formula; space group; system; theory; density of states within about 0.2 eV of the Fermi energy [states/eV per atom]; spin polarisation near the Fermi level [%]; maximum site-projected spin moment [μ_B]
Pd4Ni5; I4/mmm; (100) surface, 7.8 Å film; r2SCAN; 0.824; -66.11; 1.030